Simulation summary

Crystal, System, Theory, Remark, Result
bare Ru(0001), "reaction Cu(dmap)2 → C10H23CuN2O2* + H* (by C-H scission; Cu(dmap)2 = bis(1-dimethylamino-2-propoxo)copper), 1.57 nm² cell, gas at 10 Pa", transition-state theory on rev-vdW-DF2//r2SCAN+rVV10, this method missed its lab check on sticking probabilities; other bonds change too, log10 of the backward rate constant (s⁻¹) at 250 °C 2.7; log10 of the reaction probability per surface collision at 250 °C 0.0
hydroxylated wurtzite ZnO(0001) (5.6 bridging OH/nm²), "reaction MoCl5 → MoCl4* + Cl* at a full inhibitor layer of aniline (bound by aniline + OH* → C6H6N* + H2O; 4.9 per nm²), less one molecule per cell,, lateral cell area 1.44 nm², under 10 Pa of gas", transition-state theory on HSE06-D3(BJ)//r2SCAN+rVV10, "not checked against measurements; from a constrained structure, not a true saddle; in the adsorbed product the ligand only bridges to the surface; its electronic state is in doubt; other bonds change too; the inhibitors move aside, over an unknown barrier; the polar slab has an unscreened field; the top may be a constrained point on the way into the layer; the top of the way in, as none of the reaction's own was located; with estimated vibrations", log10 of the backward rate constant (s⁻¹) at 400 °C 9.0
"Si(100)-(2×1), with one H on each dimer atom, carrying the product of Si-H* + MoO2Cl2 → Si-MoO2Cl* + HCl (with one of its O inserted into a bond of the surface)", "reaction MoOCl(μ-O)* + H2 → MoHCl(OH)(μ-O)*, lateral cell area 1.18 nm², under 10 Pa of gas", transition-state theory on rev-vdW-DF2//r2SCAN+rVV10, not checked against measurements; a barrierless path may exist; a spin crossing wasn't calculated; its electronic state is in doubt; the path runs on past a lower product; the path was followed in a higher electronic state; the precursor's own reaction is doubtful, log10 of the backward rate constant (s⁻¹) at 250 °C 4.2
"wurtzite-structure (B4) CoO(0001) with 5.7 bridging OH per nm², standing in for the native oxide of cobalt", "reaction Mo(cht)(CO)3 → C10H7MoO3* + H* (by C-H scission, and then H2O leaves to the gas, taking the surface's OH with it; Mo(cht)(CO)3 = tricarbonyl(cycloheptatriene)molybdenum), lateral cell area 1.40 nm², under 10 Pa of gas", transition-state theory on optB88-vdW//r2SCAN+rVV10, r2SCAN+rVV10 missed its lab check on sticking probabilities; a lower path may exist; this method nearly closes the oxide's gap, log10 of the backward rate constant (s⁻¹) at 250 °C 7.8; log10 of the reaction probability per surface collision at 250 °C -6.8
bare TiN(100), "reaction C5H13O2Si* + H2O → C5H14O3Si + H* at a full inhibitor layer of trimethoxy(propyl)silane (bound by Si(nPr)(OMe)3 → SiC5H13O2* + CH3O*; 1.7 per nm²), 1.78 nm² cell, gas at 10 Pa", transition-state theory on optB88-vdW//r2SCAN+rVV10, r2SCAN+rVV10 missed its lab check on layers' densities and losses; its electronic state is in doubt; other bonds change too, log10 of the backward rate constant (s⁻¹) at 250 °C 2.7; Arrhenius activation energy for product desorption into the gas phase at 250 °C 1.19 eV; base-10 logarithm of the product desorption rate constant in s⁻¹ at 250 °C 9.7
"amorphous Si3N4 film surface with NH2 and NH site densities of 4.3 and 4.3 nm⁻², respectively", "reaction C8H18O3P* + H* → C8H18 + HO3P* at a full inhibitor layer of octylphosphonic acid (bound by OctPO3H2 + NH2* → PC8H18O3* + NH3; 4.3 per nm²), 1.16 nm² surface unit cell", transition-state theory on r2SCAN+rVV10, this method missed its lab check on layers' densities and losses; its edge-sharing tetrahedra may be unusually reactive; one patch of a glass that a learned potential made; other bonds change too; the slab has a lower form, log10 of the backward rate constant (s⁻¹) at 250 °C 10.6
monoclinic HfO2(-111) hydroxylated to 2.3 OH/nm² at terminal sites and 2.3 OH/nm² at bridging sites, "reaction [C4H9S]* + HfCl4 → Cl* + [C4H9S]HfCl3* at a full inhibitor layer of butanethiol (bound by BuSH + OH* → C4H9S* + H2O; 3.8 per nm²), lateral cell area 1.31 nm², under 10 Pa of gas", transition-state theory on ωB97M-V//r2SCAN+rVV10, "not checked against measurements; from a constrained structure, not a true saddle; in the adsorbed product the ligand only bridges to the surface; the top may be a constrained point on the way into the layer; the top of the way in, as none of the reaction's own was located; with estimated vibrations", log10 of the backward rate constant (s⁻¹) at 250 °C -0.9
clean Mo(110), "reaction MoCl5 → MoCl4* + Cl* at a full inhibitor layer of (dimethylamino)dimethyl(octyl)silane (bound by SiMe2(nOct)(NMe2) → SiC12H28N* + ½ H2; 2.6 per nm²), lateral cell area 1.54 nm², under 10 Pa of gas", transition-state theory on r2SCAN+rVV10, "not checked against measurements; a product has no bond to the surface, and might desorb; each molecule is taken to wait as the bound ion; from a constrained structure, not a true saddle; with estimated vibrations", log10 of the backward rate constant (s⁻¹) at 400 °C -0.5
"amorphous MoO3, OH coverage 4.1 nm⁻² (native MoOx model)", "reaction [C2H5O]* + MoO2Cl2 → Cl* + [C2H5O]MoO2Cl at a full inhibitor layer of ethanol (bound by EtOH + OH* → C2H5O* + H2O; 3.4 per nm²), less one molecule per cell,, lateral cell area 1.46 nm², under 10 Pa of gas", transition-state theory on rev-vdW-DF2//r2SCAN+rVV10, "not checked against measurements; from a constrained structure, not a true saddle; in the adsorbed product the ligand only bridges to the surface; one patch of a glass that a learned potential made; the constraint may raise the top; the products lie above the transition state; with estimated vibrations", log10 of the backward rate constant (s⁻¹) at 400 °C 10.6
"dried amorphous SiO2, with strained, exposed Si and 1.4 free OH per nm²", "reaction O-H* + Ru(tmm)(CO)3 → O-Ru(CO)3(tmm·H)* (Ru(tmm)(CO)3 = tricarbonyl(trimethylenemethane)ruthenium) at a full inhibitor layer of butanethiol (bound by BuSH → C4H9S* + H*; 0.7 per nm²), 1.45 nm² cell, gas at 10 Pa", transition-state theory on ωB97M-V//r2SCAN+rVV10, "not checked against measurements; from a constrained structure, not a true saddle; one patch of a glass that a learned potential made; the slab has a lower form; the true top may be higher; with estimated vibrations", log10 of the backward rate constant (s⁻¹) at 250 °C -2.1
"AlN(0001), with NH2 on three in four of the top Al atoms and NH3 on the rest, carrying the product of N-H* + MoO2(acac)2 → N-MoO(OH)(acac)2*", "reaction MoO(OH)(acac)2* + H2 → MoHO(OH)(acac)* + Hacac, lateral cell area 1.00 nm², under 10 Pa of gas", transition-state theory on HSE06-D3(BJ)//r2SCAN+rVV10, not checked against measurements; an unconfirmed saddle; the polar slab has an unscreened field; the precursor's own reaction is doubtful; the saddle covers only part of the step; with estimated vibrations, log10 of the backward rate constant (s⁻¹) at 250 °C 3.9; log10 of the reaction probability per surface collision at 250 °C -10.0
bare TiSi2 (C54) (001), "reaction Hf(NMe2)4 → C8H23HfN4* + H* (by C-H scission; Hf(NMe2)4 = tetrakis(dimethylamido)hafnium) at a full inhibitor layer of 3-hexyne (bound by hexyne → C6H9* + H*; 2.6 per nm²), less one molecule per cell,, lateral cell area 1.57 nm², under 10 Pa of gas", transition-state theory on rev-vdW-DF2//r2SCAN+rVV10, "not checked against measurements; from a constrained structure, not a true saddle; the slab has a lower form; with estimated vibrations", log10 of the backward rate constant (s⁻¹) at 250 °C 3.7; log10 of the reaction probability per surface collision at 250 °C -6.3